Simulation summary

TASK run on Si-O• defect near the SiO₂/Si(110) interface in interface model 2, 3.6 Å into the amorphous SiO2 from interface 2 (remark: one site in one model; shallow levels aren't counted; a metastable neutral radical may be missing) finished: stable charge state throughout the Si band gap = -1 e
hybrid DFT (HSE06) run on Si dangling bond (backed by two N and one O) with added NH2 near the interface of Si4O5N2 on Si(001), 1.9 Å into the amorphous Si4O5N2 from interface 1 (remark: one site in one model; shallow levels aren't counted; a lower structure may be missing) finished: stable charge state throughout the Si band gap = 0.00 e
hybrid DFT (HSE06) run on N dangling bond (back-bonded to two Si atoms) with added H near the Si₂N₂O/Si(001) interface, 0.4 Å into the amorphous Si2N2O from interface 1 (remark: one site in one model; shallow levels aren't counted; a lower structure may be missing) finished: stable charge state throughout the Si band gap = 0.00 e
hybrid DFT (HSE06) run on a Si dangling bond (backed by three Si) with added SH near the interface of HfO2 on Si(001), 0.6 Å into the Si from interface 1, the upper (001) face of Si against HfO2 (remark: one site in one model; shallow levels aren't counted; a lower structure may be missing) finished: stable charge state throughout the Si band gap = 0.00 e
TASK run on interstitial H near the interface of HfO2/SiO2 on Si(110), 1.7 Å into the amorphous HfO2 from interface 3, the second interface of SiO2 with HfO2, bonded to 1 O at charge +1, bonded to 2 Hf at charge -1 (remark: one site in one model; shallow levels aren't counted) finished: stable charge state throughout the Si band gap = 1 e
DFT (r2SCAN) run on near-interface Si2O≡Si• center with added H in Al₂O₃/Si(001), 0.6 Å into the Si from interface 2, the lower (001) face of Si against Al2O3 (remark: one site in one model; shallow levels aren't counted; a lower structure may be missing) finished: stable charge state throughout the Si band gap = 0.00 e
DFT (r2SCAN) run on an O vacancy near the interface of Hf0.5Zr0.5O2/SiO2 on Si(001), 0.8 Å into the amorphous SiO2 from interface 3, the second interface of SiO2 with Hf0.5Zr0.5O2, at a site bonded to 1 Hf + 1 Si + 1 Zr (remark: one site in one model; shallow levels aren't counted; the defect moves or rebonds away from this site) finished: stable charge state throughout the Si band gap = 0.00 e
HISS run on an N dangling bond (backed by two Si) with O in place of the N near the interface of Si3N4 on Si(001), 0.6 Å into the amorphous Si3N4 from interface 2 (remark: one site in one model; shallow levels aren't counted) finished: stable charge state throughout the Si band gap = 0.00 e